Simulation summary

Calculations on a near-interface V_Ge at SiO2/relaxed Si0.25Ge0.75(001) (at a depth of 4.7 Å in the Si0.25Ge0.75 from interface 2, with 3 Ge + 1 Si as nearest neighbors) with HISS (remark: one site in one model; shallow levels aren't counted; includes a wider rearrangement of the stack; a broken-symmetry spin state) yield a most stable defect charge state with the Fermi energy at the valence-band maximum of Si0.25Ge0.75 of 0.00 e and a q (EF at Si0.25Ge0.75 CBM) of -2 e.